First-principles data

Formula, Symmetry, Theory, Result
CaLa2C, P-3m1, r²SCAN, volume 31.8 Å³/atom
C12H8N2O9P2VZn2, P-1, HSE, calculated least direct gap 3.28 eV